DFT results

| Formula | Symmetry | Case | Method | Remark | Result |
|---|---|---|---|---|---|
| the reaction Si3H8* → SiH3SiH2* + SiH3* on Si-terminated NiSi2(111) precovered with 8.7 Cl per nm² | - | 1.15 nm² cell | harmonic transition-state theory on optB88-vdW//rev-vdW-DF2 | the same calculation in rev-vdW-DF2 missed its lab check on clean surfaces' barriers; the surface itself rearranges; no saddle, and the path may rise further | lg(k_fwd/s⁻¹) at 200 °C -15.0; lg(k_fwd/s⁻¹) at 300 °C -9.9; lg(k_fwd/s⁻¹) at 400 °C -6.4; common logarithm of the reaction probability per surface collision from the gas phase at 300 °C, layer blocking not included -22.0 |
| Si,Sn-codoped polar orthorhombic ZrO2 (Pca2₁) with 3.12% Si and 3.12% Sn on the cation sites | - | relaxed lattice parameters and positions (zero stress), one Zr30SiSnO64 SQS, no configurational averaging | PBEsol | not checked against measurements | Hill-averaged bulk modulus 179 GPa; G_VRH 89 GPa |
| wurtzite zinc monoxide | - | Cu_Zn-Li_i complex, C1-symmetric defect with net charge +1 | HSE06 at r2SCAN's lattice | - | length of the shortest Li–O bond at the defect center 1.870 Å |
| HfO2 | Pca21 | Zr on Hf's site next to interstitial O, charge -1, spin 1/2, about C1 symmetry, nucleus: Zr with 8 O at 2.05 to 2.32 Å, part of the defect, 4.3 Å from the atom with the most spin | DD-PBE0 on HSE06 geometries | this charge is never the stable one; the electron may be partly the host's own; the isotropic part lacks core polarization | anisotropic component (A∥ − A_iso)/2 of the ⁹¹Zr hyperfine tensor -4.82 MHz |
| GaAs(110) (initially clean) + 6.7 HBr(ads) per nm² | - | 1.35 nm² surface cell | r2SCAN+rVV10 | a rebuilt layer, which a real surface needn't reach; from a provisional projection | arithmetic mean of the Br-Ga ICOHP over added Br atoms bonded to 1 Ga -6.11 eV; mean BO(Br–Ga) by ICOBI, added Br bonded to 1 Ga 0.91 |
| amorphous In-Ga-O with In:Ga = 2:1 | - | In atom (bonded to 6 O; to 5 O without the defect; 3.60 Å from the defect) at interstitial H (charge -1; as H on metal; nearest metals Ga at 1.7 Å, In at 2.2 Å, In at 2.8 Å, Ga at 2.9 Å and Ga at 3.1 Å) | r2SCAN | such values missed their lab check, which had only other elements; a learned potential made the glass; the structure isn't a minimum in HSE06; usually not the lowest form at this charge | C_Q (e²qQ/h) of ¹¹⁵In -172 MHz; EFG tensor asymmetry 0.56 |
| rutile germanium(IV) oxide | #136 | As_Ge-Si_Ge complex, charge 0, spin 1/2, about C2v symmetry, nucleus: Ge with 6 O at 1.86 to 1.91 Å, 3.48 Å from the atom with the most spin, mean of 2 alike | HSE06 | this charge is never the stable one | C_Q(⁷³Ge) 18.4 MHz; asymmetry parameter of the electric-field-gradient (EFG) tensor 0.63; spin density integrated over the atom's Voronoi cell 0.005 electrons; s contribution to the site's PAW-sphere spin magnetisation 0.005 electrons; p-orbital spin population in the atom's PAW sphere 0.001 electrons; d contribution to the site's PAW-sphere spin magnetisation 0.001 electrons |
| otherwise H-covered Si(110) | - | band of the antisymmetric C-H stretch of CH3 bonded to Si (2 modes per cell) at the reacting site after the step Ga(CH3)3(g) → Ga(CH3)2* + CH3* (at two bonded surface atoms (bare Si and bare Si)), 1.3 nm² cell | rev-vdW-DF2 | the product may have lower forms | ω_harm (intensity-weighted mean) 3019 cm-1 |